Within SevenNet-l3i5 (machine-learned potential), a neutral P vacancy in Cs2MgCdP2 in P-4m2 (24-atom cell, from the pure elements) is found to have a formation energy E_f of 1.44 eV.

The (100) surface of YRhAu2 in I-4m2 (12.5 Å film) was studied in TM, where its work function Φ equals 3.88 eV.

A neutral Mo vacancy (site 1 of 2) in ordered W0.2Mo0.8N in P-6m2 (40-atom cell, from the pure elements) was studied in hybrid DFT (HSE06) (remark: doubtful: it includes the strain energy of another functional's geometry), where its formation energy E_f equals -1.02 eV.

Within DFT (r2SCAN), a neutral Pt antisite on the Ni site (next to 1 Ge and 5 Si) in PtNi5GeSi5 in Pm (24-atom cell, from the pure elements) is found to have a formation energy E_f of -0.23 eV.

Y2SiSe in R-3m was studied in r²SCAN+rVV10, where its DOS within ~0.2 eV of EF equals 0.180 states/eV per atom and its average Fermi velocity equals 5.131 10⁵ m/s.

Within hybrid DFT (HSE06), MgRh2Ni in I-4m2 is found to have a DOS within ~0.4 eV of EF of 0.583 states/eV per atom.

Within DFT (PBEsol), the (110) facet of Fe3Al2B2 in Cmmm (5.7 Å film) is found to have a work function Φ of 4.55 eV.

Within DFT (r2SCAN), ordered InP0.25Sb0.75 in R3m is found to have a calculated bandgap of 0.00 eV.

The (10-10) facet of Rb2NaP in P63/mmc (4.6 Å film) was studied in BLYP, where its specific surface energy equals 0.17 J/m^2.

A Ga substitutional on Sn in PbSnTe2 in Amm2 (1 in 6) was studied in DFT (LDA) (remark: doubtful: it includes the strain energy of another functional's geometry), where its ΔE_sub equals 0.53 eV.

Within HSEsol, a 2D slab of Bi2Sb4SeTe8 in C2/m (2 layers) is found to have a calculated bandgap of 0.73 eV.

Within hybrid DFT (HSE06), the (100) facet of InGaPSb in Pmm2 (18.9 Å film) is found to have a calculated direct band gap of 0.998 eV.

Cu2ZnSiS4 in Pmn21 was studied in AK13, where its calculated widest band gap in the vicinity of the Fermi level equals 2.306 eV and its calculated HOMO-LUMO energy gap ΔEHL equals 2.306 eV. In experiments on Cu2ZnSiS4 (Pmn21), the band gap is 2.97 eV (wurtz-stannite, 300 K, indirect).

Within PBEsol+DMFT, the (10-11) facet of Co3Ni2 in R-3m (4.2 Å film) is found to have a calculated bandgap of 0.00 eV.

A Zn substitutional on Fe in FeCo2PtNi4 in Pmmm (1 in 4) was studied in DFT (r2SCAN), where its DOS within ~0.4 eV of EF equals 0.787 states/eV per atom, its spin polarization P close to the Fermi level equals -64.03 %, its net μ_spin per cell equals 36.31 μ_B and its maximum atom-resolved spin moment equals 2.967 μ_B.

A Ti substitutional on Fe in Fe2B in I4/mcm (1 in 16) was studied in PBEsol+DMFT, where its largest lasting magnetic moment of any d shell in the paramagnetic regime equals 0.945 μ_B and its maximum short-time (τ = 0) d-shell moment equals 1.960 μ_B.

Sr2Sn2SeS3 in Cm was studied in hybrid DFT (HSE06), where its excess enthalpy over a mechanical mixture of Cm SrSnS2 and Cm SrSnSe2 equals -5.703 meV per atom.

Within DFT (r2SCAN), a Ge substitutional on In in HfAuIn in P-6m2 (1 in 12) is found to have a ΔE_sub of -0.17 eV.

Within DFT (PBEsol), Zn4SeTe2S in Cm is found to have a calculated bandgap of 0.86 eV.

A neutral Ge vacancy (site 3 of 5) in ordered Si0.5Ge2.5N4 in Pm (28-atom cell, from the pure elements) was studied in hybrid DFT (HSE06) (remark: doubtful: it includes the strain energy of another functional's geometry), where its formation energy E_f equals 9.75 eV.

Within DFT (PBEsol), GdPtP in P-6m2 is found to have a net magnetization of 2.36 Bohr magnetons per atom.

A neutral Ga vacancy (site 1 of 3) in Ga3AlAsSb3 in P1 (32-atom cell, from the pure elements) was studied in r²SCAN+SOC (remark: doubtful: it includes the strain energy of another functional's geometry), where its formation energy E_f equals 2.72 eV.

A neutral S vacancy (site 4 of 4) in Pt2S2SeTe in P3m1 (36-atom cell, from the pure elements) was studied in rVV10, where its formation energy E_f equals 1.37 eV.

Within DFT (PBEsol), WCo8 in I4/mmm is found to have a net magnetization of 0.99 Bohr magnetons per atom.

Within r²SCAN+D3(BJ)-ATM, HfV2P in Cmcm (remark: doubtful: it includes the strain energy of another functional's geometry) is found to have a formation energy from the elements of -0.89 eV per atom.

Within DFT (r2SCAN), a Sn substitutional on Te in cubic ZnTe (1 in 16) is found to have a cell length a of 6.110 Å, a mean distance between the dopant and its 4 nearest neighbours of 2.595 Å and a relative change in mean atomic volume of -0.137 %.

Within hybrid DFT (HSE06), the (001) facet of K2CdSnS4 in I-42m (13.4 Å film) is found to have a CBM depth below vacuum of 5.27 eV.

Within DFT (LDA), a neutral As antisite on the S site (next to 2 As and 1 In) in a sheet of InAsS3 (20-atom cell) (remark: doubtful) is found to have a work function Φ of 5.75 eV.

Within DFT (PBEsol), a neutral Sb antisite on the Co site (8-fold site) in Nb4Co5Sb5 in I-4 (28-atom cell, from the pure elements) is found to have a formation energy E_f of 6.46 eV.

The (100) facet of FeCoPt in I4mm (4.0 Å film) was studied in hybrid DFT (HSE06) (remark: doubtful: it includes the strain energy of another functional's geometry), where its specific surface energy equals 1.88 J/m^2.

Within DFT (r2SCAN), the (11-20) facet of Mg2LaAu4Zn in R-3m (6.8 Å film) is found to have a work function Φ of 3.89 eV.

The (001) facet of MnNi2 in I41/amd (10.8 Å film) was studied in hybrid DFT (HSE06), where its net magnetization equals 1.81 Bohr magnetons per atom.